Relaxed structures from a DFT study of these cases:
- an O vacancy with added N near the interface of amorphous HfO2 on amorphous In3GaZn2O8
- an O vacancy near the interface of amorphous HfO2 on amorphous In3GaZn2O8

They can include metastable forms and reference structures, such as a clean host or a free molecule. Learned potentials proposed many of the starting structures, and made any amorphous part.

A periodic cell (Ga10Hf40In30NO159Zn20, charge +3), relaxed in HSE06:
260
Lattice="11 0 0 0 11 0 0 0 26.6804" pbc="T T T"
In 1.648 9.203 0.152
O 3.328 0.116 0.419
N 4.659 0.595 0.394
O 4.178 5.72 0.36
O 3.378 8.229 0.665
Ga 0.741 3.966 0.755
O 10.339 5.247 0.785
O 5.586 10.559 0.785
In 9.467 1.817 1.084
O 0.313 7.723 1.119
Zn 4.879 2.34 1.271
O 6.965 5.133 1.424
Zn 6.767 7.09 1.411
O 8.715 7.405 1.563
In 9.825 9.235 1.829
O 0.492 2.469 1.895
O 0.83 10.145 1.912
Zn 7.046 0.387 2.1
O 1.685 4.941 2.077
In 4.594 9.213 2.111
In 1.872 0.902 2.288
In 8.85 5.264 2.313
In 3.57 6.071 2.253
O 9.041 0.116 2.39
Ga 0.684 6.449 2.427
O 3.511 2.108 2.642
O 6.338 2.187 2.681
O 9.113 3.123 2.763
O 5.271 7.355 2.79
Zn 6.204 4.144 2.92
O 3.167 10.305 3.199
O 2.13 7.235 3.277
O 5.93 10.407 3.467
O 4.553 4.816 3.714
O 10.376 5.98 3.652
Zn 4.494 0.696 3.807
In 0.053 3.348 3.93
O 10.4 9.033 3.94
In 1.601 9.11 3.851
Zn 7.814 2.273 4.043
O 7.563 5.246 4.032
O 0.724 1.215 4.225
Zn 3.433 3.273 4.175
In 10.019 0.016 4.624
In 5.77 6.517 4.743
O 7.392 7.936 4.848
O 8.098 0.571 5.005
In 9.404 7.338 4.96
O 1.81 3.721 5.123
In 6.76 9.806 5.344
O 3.666 1.525 5.36
O 9.819 3.621 5.561
O 7.11 3.006 5.726
Ga 8.082 4.605 5.737
O 3.925 6.904 5.818
O 1.893 9.047 5.875
In 1.617 1.507 6.22
O 4.767 9.771 6.222
In 2.656 5.297 6.354
O 6.406 5.452 6.404
O 10.84 0.229 6.554
O 9.833 8.444 6.638
O 9.12 5.843 6.715
Ga 3.47 8.482 6.661
Ga 4.328 0.486 6.812
In 7.657 1.385 7.045
Zn 5.582 3.591 6.971
Zn 0.456 9.365 7.1
O 7.39 10.341 7.237
O 5.596 1.598 7.449
O 1.007 5.679 7.44
In 10.572 4.114 7.57
O 3.879 4.242 7.558
O 2.75 0.386 7.689
Ga 9.143 7.316 7.886
O 9.12 2.4 8.036
O 0.905 2.458 7.951
Zn 6.413 6.107 8.183
O 3.036 8.208 8.465
In 10.42 0.728 8.592
O 7.532 7.612 8.7
O 6.417 4.132 8.82
Zn 1.368 6.755 9.035
O 0.61 9.905 8.971
O 10.377 7.167 9.226
In 7.071 9.711 9.152
In 2.734 10.106 9.445
Zn 5.443 1.374 9.467
Zn 2.088 2.241 9.461
In 4.398 4.507 9.626
O 9.923 4.462 9.589
O 4.963 10.466 9.583
O 7.335 1.26 9.686
O 9.111 10.127 9.708
In 8.075 3.384 9.766
O 5.333 6.452 9.793
O 4.018 2.522 9.924
O 2.696 5.704 10.163
Ga 10.545 8.879 10.285
O 10.455 1.359 10.53
In 3.722 7.454 10.612
O 2.315 0.65 10.723
Ga 9.75 6.015 10.732
O 1.254 7.9 10.777
In 6.948 7.1 11.139
O 6.561 9.11 11.12
In 8.59 0.648 11.245
O 1.619 3.118 11.194
O 7.982 5.342 11.178
O 9.127 7.753 11.294
O 3.471 9.245 11.512
Ga 5.106 10.181 11.582
Zn 0.776 0.442 11.836
O 8.537 2.78 11.765
In 10.624 3.127 11.752
In 3.578 2.016 11.975
In 2.03 4.95 12.048
O 4.017 4.155 12.081
O 10.837 5.302 12.093
O 10.831 9.747 12.067
O 5.426 0.945 12.205
O 5.202 6.883 12.484
In 1.323 8.37 12.811
Zn 8.047 4.316 12.894
O 8.022 10.714 12.954
In 9.098 8.843 13.078
O 10.812 1.516 13.171
Ga 4.942 5.218 13.223
O 2.22 6.524 13.444
O 2.618 1.052 13.574
O 5.166 9.912 13.646
O 6.364 4.197 13.722
O 1.161 3.939 13.878
O 10.633 7.602 13.897
O 7.644 7.698 13.955
Zn 5.782 8.083 13.99
Hf 6.364 0.442 14.181
O 9.259 4.662 14.354
Hf 0.052 5.688 14.351
Zn 3.358 10.414 14.39
Zn 9.812 0.754 14.731
Hf 1.19 2.088 14.682
O 2.221 8.815 14.707
O 5.196 1.964 15.03
O 4.32 5.362 14.98
O 8.096 0.371 15.341
O 0.531 0.024 15.406
Hf 3.102 6.999 15.382
Zn 8.262 6.772 15.492
O 10.431 2.471 15.67
Hf 5.833 3.928 15.686
O 4.841 8.058 15.69
O 1.496 5.856 15.924
O 2.461 2.441 16.232
O 7.502 2.795 16.25
O 9.998 6.003 16.225
O 5.856 10.812 16.176
Hf 9.228 3.924 16.341
O 6.984 5.451 16.32
O 3.147 10.736 16.375
Hf 1.348 9.77 16.664
Hf 4.347 1.291 16.799
O 7.602 7.961 17.025
Hf 7.789 0.906 17.246
Hf 5.804 8.988 17.245
O 4.732 3.43 17.311
O 2.463 7.83 17.312
O 10.795 8.297 17.339
O 0.073 4.136 17.619
Hf 0.573 6.427 17.638
O 9.504 10.668 17.633
Hf 1.92 3.303 17.928
O 8.557 4.624 18.157
O 5.949 1.321 18.276
O 9.174 2.029 18.258
Hf 7.02 6.022 18.302
O 5.242 7.33 18.336
Hf 9.03 8.806 18.304
O 7.241 10.081 18.487
O 1.321 10.638 18.501
O 3.342 1.926 18.661
O 2.171 5.152 18.815
O 4.615 9.821 18.767
O 0.829 2.093 19.11
Hf 3.532 8.13 19.231
Hf 10.436 0.503 19.262
Hf 5.187 3.016 19.381
Hf 9.919 3.639 19.374
O 5.987 4.811 19.398
O 10.568 5.895 19.48
O 8.262 7.187 19.46
O 1.522 7.632 19.815
O 10.117 9.367 19.915
Hf 6.209 0.021 20.127
Hf 2.531 0.62 20.056
O 6.736 2.259 20.514
Hf 1.322 5.678 20.618
O 4.503 1.098 20.711
O 9.768 1.93 20.68
O 8.597 4.476 20.689
O 2.864 9.657 20.719
O 4.058 7.231 20.944
O 0.663 0.126 20.997
O 0.324 3.985 21.009
O 7.98 10.855 21.006
O 4.236 3.744 21.079
Hf 9.197 6.326 21.113
Hf 0.729 9.023 21.191
O 2.239 1.943 21.656
O 5.87 9.616 21.663
O 0.025 6.909 21.903
Hf 0.244 2.113 21.996
Hf 7.438 3.414 21.959
Hf 4.409 5.545 22.127
O 7.957 7.579 22.078
O 6.369 5.11 22.414
O 2.32 5.718 22.359
Hf 4.05 9.014 22.492
Hf 7.94 9.555 22.459
Hf 4.066 2.179 22.558
O 10.108 9.32 22.728
O 1.95 8.543 22.838
O 3.991 0.036 23.016
O 8.785 5.292 23.061
O 6.126 2.281 23.249
O 8.776 2.589 23.286
O 4.956 7.287 23.361
O 0.175 0.786 23.624
O 3.988 4.069 23.567
O 0.353 3.296 23.734
Hf 7.147 6.548 23.773
Hf 1.302 6.833 23.753
O 7.21 8.6 24.247
O 8.509 10.84 24.205
O 3.073 1.816 24.538
Hf 9.628 4.19 24.523
Hf 10.446 10.117 24.512
Hf 7.475 1.671 24.659
O 3.819 9.132 24.768
O 6.077 0.11 24.888
O 10.925 5.79 24.89
Hf 4.078 0.084 25.042
O 2.819 6.31 24.955
Hf 1.098 1.926 25.076
O 5.726 5.765 25.106
O 0.428 8.302 25.167
O 8.377 6.23 25.425
Hf 3.743 4.348 25.522
O 8.018 3.417 25.557
Hf 4.469 7.352 25.648
Hf 7.256 9.769 25.871
O 0.894 10.969 25.859
O 10.513 2.739 26.167
O 2.03 3.523 26.215
O 5.17 3.223 26.317
Zn 6.665 4.555 26.312
Hf 9.984 7.024 26.272
O 9.269 9.206 26.278
O 7.938 0.816 26.658
O 6.143 8.232 26.676

A periodic cell (Ga10Hf40In30O160Zn20), relaxed in r2SCAN:
260
Lattice="11 0 0 0 11 0 0 0 26.6804" pbc="T T T"
In 1.792 9.182 0.064
O 4.418 5.471 0.239
O 3.428 0.912 0.29
O 3.676 10.462 0.374
O 3.508 8.034 0.546
Ga 0.892 4.06 0.71
O 10.405 5.249 0.674
In 9.336 2.076 1.01
Zn 4.812 2.147 1.085
O 0.461 7.751 1.078
O 6.678 9.856 1.183
O 0.675 10.513 1.279
Zn 6.905 7.544 1.454
O 8.868 7.504 1.538
O 6.98 5.437 1.56
In 9.893 9.437 1.69
O 1.945 5.082 1.939
O 0.453 2.734 1.951
In 3.759 6.386 1.97
In 4.719 9.499 2.067
Zn 7.152 0.326 2.321
In 1.696 1.036 2.285
O 6.37 2.25 2.328
In 8.919 5.376 2.29
O 9.134 0.327 2.392
Ga 0.875 6.54 2.439
O 3.472 2.26 2.563
Zn 6.013 4.136 2.567
O 5.35 7.612 2.736
O 8.997 3.277 2.787
O 2.985 10.431 3.066
O 2.3 7.353 3.263
Zn 3.012 3.893 3.458
O 4.625 5.035 3.503
O 10.573 5.937 3.574
O 5.697 10.735 3.604
O 10.497 9.126 3.815
Zn 4.219 0.935 3.864
Zn 7.64 2.415 3.94
In 10.928 3.537 3.989
In 1.693 9.131 4.054
O 0.632 1.373 4.236
O 7.962 5.717 4.238
In 9.94 0.121 4.514
In 9.254 7.478 4.621
In 5.768 6.64 4.664
O 7.274 8.19 4.776
O 7.995 0.721 4.921
O 1.802 3.973 4.915
In 6.626 9.99 5.393
O 3.457 1.399 5.51
O 7.027 3.147 5.636
O 9.783 3.761 5.681
Ga 8.083 4.715 5.839
O 3.9 6.939 5.817
O 1.922 9.092 6.079
In 1.502 1.416 6.244
In 2.603 5.324 6.302
O 6.32 5.536 6.341
O 10.725 0.123 6.527
O 9.854 8.051 6.528
O 4.762 9.762 6.47
Ga 3.499 8.429 6.801
Ga 4.215 0.485 6.93
In 7.624 1.503 6.946
Zn 5.481 3.638 6.856
Zn 0.278 9.243 7.065
O 7.518 10.428 7.235
O 5.559 1.621 7.416
O 3.802 4.227 7.536
O 8.763 5.407 7.471
O 0.986 5.66 7.51
In 10.539 4.097 7.703
O 2.683 0.455 7.92
Ga 9.099 7.165 7.918
O 0.825 2.4 7.975
O 9.065 2.387 8.095
Zn 6.459 6.061 8.16
In 10.311 0.649 8.58
O 3.045 8.124 8.594
O 7.503 7.658 8.742
O 6.346 4.078 8.783
O 0.522 9.816 8.94
Zn 1.373 6.75 9.067
In 7.02 9.775 9.121
O 10.342 7.104 9.282
Zn 5.413 1.389 9.43
Zn 2.098 2.095 9.415
In 2.631 10.018 9.518
In 4.345 4.484 9.574
O 4.908 10.467 9.626
O 7.274 1.214 9.726
In 8.023 3.395 9.763
O 10.038 4.31 9.825
O 5.344 6.41 9.775
O 9.064 10.086 9.764
O 3.981 2.49 9.94
O 2.679 5.692 10.223
Ga 10.491 8.842 10.31
O 10.437 1.279 10.54
In 3.771 7.417 10.672
O 2.289 0.576 10.814
Ga 9.776 5.979 10.788
O 1.23 7.932 10.787
In 6.985 7.128 11.033
O 6.56 9.138 11.149
O 1.634 3.059 11.211
O 7.979 5.32 11.151
In 8.542 0.624 11.268
O 9.129 7.722 11.367
In 10.604 3.104 11.648
O 3.465 9.203 11.623
Ga 5.089 10.193 11.589
O 8.495 2.747 11.782
Zn 0.728 0.427 11.879
In 3.551 1.994 11.994
O 4.023 4.123 12.117
In 2.03 4.899 12.089
O 10.8 9.736 12.122
O 10.852 5.317 12.187
O 5.412 0.94 12.267
O 5.239 6.863 12.473
In 1.351 8.381 12.821
Zn 8.067 4.304 12.873
O 8.007 10.726 13.014
In 9.102 8.844 13.145
O 10.782 1.523 13.203
Ga 4.977 5.198 13.21
O 2.247 6.518 13.456
O 2.603 1.058 13.641
O 6.398 4.18 13.726
O 5.187 9.903 13.69
O 1.171 3.926 13.945
O 10.661 7.608 13.963
O 7.645 7.693 14.007
Zn 5.785 8.065 13.963
Hf 6.374 0.425 14.216
O 9.218 4.692 14.374
Hf 0.042 5.682 14.369
Zn 3.37 10.405 14.372
Zn 9.802 0.711 14.74
Hf 1.158 2.074 14.715
O 2.239 8.803 14.734
O 5.155 1.959 15.048
O 4.329 5.318 14.979
O 8.143 0.211 15.417
Hf 3.109 6.954 15.377
O 0.523 0.026 15.483
Zn 8.246 6.732 15.513
O 10.353 2.442 15.716
Hf 5.827 3.899 15.679
O 4.848 8.028 15.666
O 1.476 5.824 15.925
O 7.509 2.716 16.225
O 5.866 10.824 16.202
O 2.394 2.434 16.313
Hf 9.173 3.932 16.332
O 6.966 5.422 16.344
O 9.975 5.985 16.279
O 3.189 10.722 16.336
Hf 1.396 9.715 16.675
Hf 4.323 1.285 16.818
O 7.598 7.931 17.021
Hf 5.817 8.964 17.218
Hf 7.776 0.84 17.279
O 2.476 7.768 17.285
O 10.81 8.281 17.331
O 4.822 3.437 17.356
Hf 0.579 6.401 17.647
O 10.927 4.039 17.672
O 9.538 10.673 17.873
Hf 1.724 3.145 18.034
O 8.415 4.532 18.177
O 5.93 1.299 18.28
O 5.196 7.338 18.292
Hf 9.054 8.734 18.296
Hf 6.923 6.001 18.356
O 7.24 10.038 18.459
O 1.712 10.309 18.543
O 8.921 1.932 18.582
O 3.29 1.91 18.678
O 2.097 5.033 18.765
O 4.689 9.856 18.785
O 0.646 1.897 19.234
Hf 3.481 8.241 19.19
Hf 5.17 3.012 19.389
Hf 9.781 3.606 19.416
O 10.535 5.909 19.446
O 8.199 7.133 19.434
O 5.801 4.94 19.598
Hf 9.897 0.396 19.771
O 1.543 7.575 19.775
Hf 2.445 0.549 20.029
O 10.061 9.147 20.008
Hf 6.19 0.021 20.086
O 6.7 2.236 20.541
Hf 1.352 5.639 20.591
O 4.481 1.027 20.657
O 8.51 4.513 20.685
O 2.872 9.641 20.778
O 8.16 10.853 20.833
O 0.305 3.987 20.946
O 4.154 7.327 20.853
O 0.539 0.045 21.019
O 4.071 3.654 20.959
O 9.533 2.103 21.062
Hf 9.237 6.308 21.115
Hf 0.771 8.939 21.203
O 2.222 1.848 21.682
O 5.983 9.69 21.669
Hf 4.596 5.491 21.825
O 0.096 6.851 21.899
Hf 0.303 2.206 22.046
Hf 7.588 3.258 22.044
O 8.004 7.556 22.033
O 2.472 5.728 22.221
O 6.484 4.987 22.349
Hf 4.131 2.149 22.491
Hf 4.113 8.933 22.468
Hf 7.984 9.538 22.473
O 10.186 9.285 22.721
O 2.026 8.454 22.803
O 3.974 10.975 22.992
O 8.905 5.268 23.075
O 6.114 2.172 23.2
O 5.071 7.157 23.234
O 4.129 4.1 23.369
O 0.014 0.919 23.654
O 0.431 3.381 23.704
Hf 7.222 6.487 23.72
Hf 1.425 6.734 23.728
O 8.564 2.726 23.757
O 7.237 8.55 24.14
O 8.485 10.707 24.116
O 3.21 1.977 24.417
Hf 10.499 10.127 24.449
O 3.915 8.997 24.628
Hf 9.633 4.233 24.751
O 5.824 5.536 24.944
O 0.014 5.804 24.879
O 2.918 6.11 24.881
Hf 3.868 0.019 24.975
Hf 1.213 1.972 25.017
Hf 7.107 1.946 25.079
O 0.532 8.285 25.107
O 5.878 0.165 25.243
Hf 3.946 4.189 25.338
O 1.536 10.867 25.293
O 8.472 6.142 25.428
Hf 4.588 7.23 25.509
Hf 7.313 9.779 25.842
O 10.677 2.722 26.127
O 5.46 2.905 26.059
O 8.171 3.491 26.134
O 2.184 3.51 26.188
O 9.374 9.196 26.16
Hf 10.112 7.083 26.254
O 6.257 7.973 26.332
Zn 6.843 4.903 26.432
O 8.087 0.818 26.476
